DFT results

Task: estimate the r²SCAN result for BaDy2O4 (space group #62).
Answer: low-frequency dielectric constant 18.2

Task: estimate the r²SCAN+U and HSE06 result for BiNi2BP2O10 (space group #11).
Answer: low-frequency dielectric constant 11.7

Task: estimate the r²SCAN+U and HSE06 result for SrV2O5 (space group Pmmn).
Answer: low-frequency dielectric constant 8.7

Q: What does r²SCAN give for strontium hydroxide (space group #62)?
A: The low-frequency dielectric constant is 9.1.

Q: What does PBEsol+U give for nickel orthotitanate (space group #227)?
A: The low-frequency dielectric constant is 10.8.

Q: What does r²SCAN and r²SCAN+rVV10 give for Ca2BiF (space group #14)?
A: The low-frequency dielectric constant is 18.9.

Q: What does r²SCAN+U and HSE06 give for chromium(II) orthosilicate (space group #70)?
A: The low-frequency dielectric constant is 10.9.

Q: What does r²SCAN give for KNaSmNbO5 (space group P4/nmm)?
A: The low-frequency dielectric constant is 13.1.